{"formula": "Sn2CdPb3Se6", "sg": "P1", "xc": "HSE", "calculated width of the largest electronic gap close to EF [eV]": 0.763, "calculated energy separation between the highest filled and lowest empty states [eV]": 0.763}